We ran r2SCAN+rVV10 on RbTlBr3 (P21/c) and found that its ΔH_f is -1.2 eV atom⁻¹.
When Pd₂GdGe₂ (I4/mmm) is calculated with GGA-PBE, the ΔH_f is -0.8 eV atom⁻¹.
When La5CuGe3 (P63/mcm) is calculated with r²SCAN, the ΔH_f is -0.7 eV atom⁻¹.
We ran r²SCAN on SrHfV2O8 (C2/m) and found that its ΔH_f is -3.1 eV atom⁻¹.
We ran r2SCAN+rVV10 on Sn₂Tl₂Te₃ (I2₁3) and found that its ΔH_f is -0.3 eV atom⁻¹.
We ran r2SCANh on CuCdO2Br (Cmcm) and found that its ΔH_f is -0.8 eV atom⁻¹.
When FeCoF₆ (P2/c) is calculated with r2SCAN+U, the ΔH_f is -2.4 eV atom⁻¹.
We ran r²SCAN on CeLaAs (I4/mmm) and found that its ΔH_f is -1.2 eV atom⁻¹.